DFT results

rev-vdW-DF2 gives SiH₂Cl₂ adsorbed on Si-terminated TaSi₂(101̄2) precovered with 17.7 Ta per nm² (periodic surface cell of 1.53 square nanometres) (remark: the surface itself rearranges; an adsorbed state may be short-lived; it may split as it lands; the layer has a lower arrangement that the search missed) a Bader net charge Q_ads of -1.31 e, a change in work function due to adsorption of 0.06 eV and a highest harmonic vibrational frequency of the adsorbate of 1421 cm⁻¹. rev-vdW-DF2 gives CH₃O on (211)-oriented rhodium with a preadsorbed MeCp density of 1.7 × 10¹⁴ cm⁻² (periodic surface cell of 1.78 square nanometres) (remark: the layer has a lower arrangement that the search missed) a Bader net charge Q_ads of -0.45 e, a change in work function due to adsorption of -0.07 eV and a highest harmonic vibrational frequency of the adsorbate of 2960 cm⁻¹.